{"formula": "HfAu2Cs2Se3S", "sg": "P1", "xc": "GGA-PBEsol", "Debye temperature Θ_D from the average sound velocity [K]": 163.7}
{"formula": "KRb2TlCl6", "sg": "R-3", "xc": "SG4", "Debye temperature Θ_D from the average sound velocity [K]": 125.8}